Relaxed structures from a DFT study of the etch step (*Si)3Si(OH) + HBr(g) → (*Si)3SiBr + H2O(g) (HBr replacing OH) on Si(111), with one OH on each top Si atom

They can include metastable forms, forms that only their symmetry keeps from distorting, and reference structures, such as a clean host or a free molecule. Many lattices were held, and may come from another functional. Learned potentials proposed many of the starting structures, and made any amorphous part.

A slab (1 Br, 19 H, 9 O and 54 Si atoms), relaxed in r2SCAN+rVV10 with the first 27 atoms held:
83
Lattice="11.531 0 0 -5.7655 9.9861 0 0 0 27.5" pbc="T T F"
H 1.922 1.11 6
H 5.765 1.11 6
H 9.609 1.11 6
H 0 4.439 6
H 3.843 4.439 6
H 7.687 4.439 6
H -1.922 7.767 6
H 1.922 7.767 6
H 5.765 7.767 6
Si 1.922 1.11 7.495
Si 5.765 1.11 7.495
Si 9.609 1.11 7.495
Si 0 4.438 7.495
Si 3.844 4.438 7.495
Si 7.687 4.438 7.495
Si -1.922 7.767 7.495
Si 1.922 7.767 7.495
Si 5.766 7.767 7.495
Si 0 0 8.28
Si 3.844 0 8.28
Si 7.687 0 8.28
Si -1.922 3.329 8.28
Si 1.922 3.329 8.28
Si 5.766 3.329 8.28
Si -3.844 6.657 8.28
Si 0 6.657 8.28
Si 3.844 6.657 8.28
Si 3.863 0.015 10.641
Si 7.69 0.001 10.634
Si 11.518 0 10.627
Si -1.911 3.327 10.631
Si 1.928 3.29 10.628
Si 5.756 3.326 10.637
Si -3.835 6.65 10.613
Si -0.016 6.671 10.613
Si 3.849 6.669 10.618
Si 1.912 5.532 11.292
Si -3.838 8.876 11.345
Si 0 2.208 11.448
Si 7.689 2.227 11.401
Si -1.918 5.546 11.418
Si 5.77 5.554 11.393
Si 0.014 8.876 11.445
Si 3.838 8.876 11.444
Si 3.851 2.223 11.505
Si 1.871 5.541 13.594
Si 7.684 2.231 13.742
Si 5.786 5.568 13.741
Si -3.831 8.859 13.662
Si 0.007 2.192 13.82
Si -1.922 5.546 13.774
Si 0.01 8.876 13.814
Si 3.844 8.876 13.815
Si 3.844 2.21 13.919
Si 3.801 4.523 14.409
Si 0.021 4.438 14.519
Si 7.684 4.434 14.548
Si 1.935 7.688 14.51
Si -1.941 7.77 14.532
Si 5.805 7.78 14.527
Si 1.911 1.018 14.583
Si 5.822 1.106 14.618
Si 9.58 1.129 14.576
O 3.656 4.912 16.133
O 1.871 0.626 16.197
O 9.584 1.23 16.234
O 7.67 4.358 16.206
O 0.253 4.609 16.163
O 2.076 7.336 16.161
O -2.03 7.732 16.194
O 5.927 7.693 16.183
O 6.035 1.008 16.253
H 3.09 5.692 16.356
H 1.24 7.13 16.601
H -2.356 8.546 16.601
H 6.14 8.527 16.623
H 8.717 1.191 16.659
H -0.337 4.11 16.74
H 7.532 5.194 16.667
H 2.28 1.272 16.818
H 5.43 1.524 16.826
H 3.626 4.108 16.858
Br 3.708 2.592 17.918

A slab (1 Br, 19 H, 9 O and 54 Si atoms), relaxed in r2SCAN+rVV10 with the first 27 atoms held:
83
Lattice="11.531 0 0 -5.7655 9.9861 0 0 0 27.5" pbc="T T F"
H 1.922 1.11 6
H 5.765 1.11 6
H 9.609 1.11 6
H 0 4.439 6
H 3.843 4.439 6
H 7.687 4.439 6
H -1.922 7.767 6
H 1.922 7.767 6
H 5.765 7.767 6
Si 1.922 1.11 7.495
Si 5.765 1.11 7.495
Si 9.609 1.11 7.495
Si 0 4.438 7.495
Si 3.844 4.438 7.495
Si 7.687 4.438 7.495
Si -1.922 7.767 7.495
Si 1.922 7.767 7.495
Si 5.766 7.767 7.495
Si 0 0 8.28
Si 3.844 0 8.28
Si 7.687 0 8.28
Si -1.922 3.329 8.28
Si 1.922 3.329 8.28
Si 5.766 3.329 8.28
Si -3.844 6.657 8.28
Si 0 6.657 8.28
Si 3.844 6.657 8.28
Si 3.825 0.013 10.645
Si 7.686 0.004 10.619
Si 1.936 3.328 10.639
Si 5.763 3.309 10.627
Si 9.599 3.331 10.626
Si -0.001 6.643 10.62
Si -3.819 6.677 10.629
Si 3.835 6.656 10.621
Si -5.758 9.975 10.618
Si 5.783 5.546 11.324
Si -0.003 2.213 11.357
Si 7.686 2.215 11.431
Si -1.915 5.543 11.439
Si 1.919 5.548 11.434
Si -0.008 8.869 11.352
Si 3.845 8.877 11.386
Si 3.85 2.226 11.492
Si -3.853 8.883 11.479
Si 5.838 5.539 13.638
Si -0.016 2.2 13.678
Si -0.013 8.848 13.671
Si 3.831 8.86 13.725
Si 7.686 2.192 13.794
Si -1.9 5.543 13.807
Si 1.896 5.555 13.803
Si 3.864 2.209 13.897
Si -3.855 8.891 13.869
Si 3.901 4.513 14.427
Si 9.628 1.076 14.52
Si 7.706 4.415 14.541
Si 5.721 7.705 14.504
Si 1.899 7.793 14.531
Si 5.795 1.013 14.571
Si 1.865 1.164 14.601
Si -0.002 4.365 14.561
Si -1.9 7.771 14.564
O 5.51 7.324 16.143
O 5.869 0.622 16.184
O 9.671 0.915 16.175
O 1.621 1.359 16.229
O -0.059 4.188 16.211
O 7.618 4.362 16.2
O 4.064 4.857 16.16
O -1.826 7.729 16.222
O 1.885 7.848 16.189
H 4.59 5.663 16.389
H 0.5 3.476 16.555
H -1.383 8.473 16.647
H 1.613 8.699 16.561
H 9.685 1.73 16.691
H 7.953 5.127 16.68
H 5.265 8.058 16.722
H 5.491 1.272 16.82
H 2.397 1.573 16.794
H 4.123 4.056 16.883
Br 4.074 2.55 17.969
